Computed values

| formula | symmetry | case | theory | density of electronic states g(E) within roughly 0.4 eV on either side of the Fermi level [states/eV per atom] |
|---|---|---|---|---|
| cubic TiTaWMo | F-43m, #216 | neutral antisite molybdenum on the tungsten sublattice, supercell of 32 atoms | HISS | 0.984 |
| cubic Ti₆Co₇Al₁₆ | Fm-3m, #225 | neutral vacancy on the cobalt sublattice (site 1 of 2), supercell of 29 atoms | DFT-HSE06 | 0.459 |